DFT results

When MgRh5 (R32) (+1.2% biaxial strain in the (0001) plane) is calculated with r2SCAN, the lowest optical-branch frequency at the BZ center (negative for an imaginary mode) is 91.79 1/cm.